Calculated properties

Hf2 Os1 Ru1 in Fm-3m, (211) facet / r2SCAN+rVV10 / γ_surf 3.25 J m-2
Ag7 Ga8 O16 Tl1 in P1, (-111) facet / DFT (r2SCAN) (remark: may be polar) / γ_surf 0.83 J m-2
Ga1 H1 Si1 Sr1 in P3m1, (01-12) facet / DFT (r2SCAN) (remark: may be polar) / γ_surf 0.93 J m-2
L12 yttrium trialuminide, (210) facet / DFT (r2SCAN) / γ_surf 1.17 J m-2
Cu1 O3 Ta1 in C2/m, (010) facet / DFT (r2SCAN) / γ_surf 0.95 J m-2
monoclinic Cr3S4, (100) facet / DFT (r2SCAN) / γ_surf 0.55 J m-2
SrMgCu4 in F-43m, (110) surface / DFT (r2SCAN) / γ_surf 0.87 J m-2
Sc6MoO12 in R-3, (0001) surface / DFT (r2SCAN) / γ_surf 0.83 J m-2
Ca1 Mo2 O4 in Fd-3m, (100) facet / r2SCAN+U+rVV10 / γ_surf 1.48 J m-2
Ni25 Si9 in P-3, (10-12) facet, NSP calculation / DFT (r2SCAN) / γ_surf 2.32 J m-2
CsMo3Cl7 in P-31c, (0001) surface / r2SCAN+rVV10 / γ_surf 0.22 J m-2
half-Heusler MgAuSn in F-43m, (100) facet / DFT (r2SCAN) / γ_surf 0.99 J m-2